O9Sc4Sr3 (space group #146) by r²SCAN+rVV10 => particle elongation (Gibbs–Wulff construction) 1.04, sphericity of the equilibrium crystal shape 0.92
LaNaSe2 (space group #166) by DFT-r2SCAN => magnetic moment 0.00 Bohr magnetons per atom
Bi3La5 (space group #193) by r²SCAN+rVV10 => formation energy per atom -1.01 eV atom⁻¹
Bi4S7Sn (space group #164) by the study of doping limits (r²SCAN+rVV10, against HSE06's band edges) => E_CBM − E_pin for n-type doping 0.11 eV, lowest Fermi level attainable by p-type doping, referenced to the VBM 0.78 eV
Ni6Sn5Y3 (space group #71), neutral missing Ni atom (v_{Ni}), Ni-rich by DFT-r2SCAN => defect formation energy 0.65 eV
BeF5MnNa (space group #2), neutral missing Mn atom (v_{Mn}) by r²SCAN+U => change in net magnetic moment per vacancy 3 μB
La2In3Sn3 (space group Pmmm), (010) surface by DFT-r2SCAN => surface energy σ 0.76 J m⁻²
CoV3 (space group #223) by DFT-r2SCAN => shear modulus G 120 GPa, elastic modulus (E) 307 GPa
BrCeN (space group #129), Ni interstitial (Ni_{i}) by the study of a defect (r²SCAN, against HSE06's band edges) => defect formation energy at mid-gap under the most favorable growth conditions 0.87 eV, interstitial formation energy at mid-gap (elemental reference) 0.87 eV
Ag17Pt9Si (space group #160) by DFT-r2SCAN => volume 16.4 Å^3/atom
MgGeAs2 (space group I-42d) by DFT-r2SCAN => magnetic moment 0.00 Bohr magnetons per atom
Ge16HZr16 (space group #25), spin-unpolarized by DFT-r2SCAN => formation energy per atom -0.81 eV atom⁻¹